Computed values

According to PBEsol+D3(BJ), InAlP2 (P-4m2) (+1% uniaxial strain along [001], other dimensions held) has an energy relative to the unstrained cell of 0.778 meV/atom and a uniaxial stress, positive in tension of 1.079 GPa.